amorphous SiO2 with 4.1 OH per nm², reaction O-H* + RuO4 → O-RuO3(OH)* at a full inhibitor layer of butanoic acid (bound by nPrCOOH + OH* → C4H7O2* + H2O; 3.4 per nm²), 1.45 nm² cell, gas at 10 Pa by transition-state theory on r2SCAN+rVV10 (remark: not checked against measurements; an unconfirmed saddle; one patch of a glass that a learned potential made; the slab has a lower form; with estimated vibrations) => log10 A (s⁻¹), reaction from the adsorbed state, 250 °C 11.2, log10 of the forward rate constant from the adsorbed state (s⁻¹) at 250 °C -6.6